Simulation summary

| crystal | symmetry | theory | result |
|---|---|---|---|
| triclinic Li6FeV3(PO4)6 | P1, #1 | r²SCAN+U | magnetization 0.026 T |
| CrFe2Ru | P4/mmm | DFT (r2SCAN) | magnetization 0.74 T; spin polarization of the density of states at the Fermi level -55 % |
| tetragonal ZrTi3Mn2 | P4/mmm, #123 | DFT (r2SCAN) | magnetization 0.053 T; spin polarization of the density of states at the Fermi level -37 % |
| BaMn2Al9 | P6/mmm | DFT (r2SCAN) | magnetization 0.20 T; spin polarization of the density of states at the Fermi level -41 % |